compound & space group & method & compression modulus [GPa] \\
\hline
rhombohedral Bi6Rh & R-3m & r2SCAN+rVV10 & 34 \\
monoclinic WNbMn2CsSi8O24 & P2 & r²SCAN & 49 \\
cubic SnIrMg & F-43m & r²SCAN & 115 \\
triclinic V2CuAg5O8 & P1 & r²SCAN & 70 \\
rhombohedral YSrSi2Te6 & R3 & r2SCAN+rVV10 & 24 \\
monoclinic PdMo2 & C2/m & r²SCAN & 235 \\
tetragonal NbMgTl3K8O3F12 & I4mm & r²SCAN & 46 \\
SrCa3Lu8O16 & Pmn21 & r²SCAN & 129 \\
orthorhombic FeN2O6 & Pbca & r2SCAN+U+rVV10 & 44 \\
trigonal AlSiCN & P3m1 & r2SCAN+rVV10 & 220 \\
orthorhombic BeAg8Mg3 & Amm2 & GGA-PBEsol & 94 \\
Cr2Zr2SiO12 & Pbcn & r²SCAN & 44 \\
monoclinic Zr3HfI4F12 & C2/m & r²SCAN & 32 \\
cubic NiSi2 & Fm-3m & GGA-PBEsol & 160 \\
trigonal Ir2PtBi2Te4 & P-3m1 & r2SCAN+rVV10 & 63 \\
monoclinic Zr12Sc8KC16S2Cl6 & C2/m & r²SCAN & 64 \\